Simulation summary

Cd4Te2SeS (I-42m)
functional: r2SCAN+rVV10
remark: without LO-TO splitting
highest phonon wavenumber at q = 0 (without LO–TO splitting): 254 1/cm